First-principles data

one-shot HSE06 on r2SCAN+rVV10 orbitals and geometries gives a vacuum-separated Hf$_{0.5}$Zr$_{0.5}$O$_{2}$ (-111) slab containing 4 cation layers and constructed from the monoclinic structure (space group P21/c) (Hf and Zr in alternate planes, bare) (remark: not checked against measurements) a γ$_{surf}$ (mean of both faces) of 1.08 J m-2 and an energy above the bulk monoclinic (P21/c) polymorph of 371.5 meV per cation.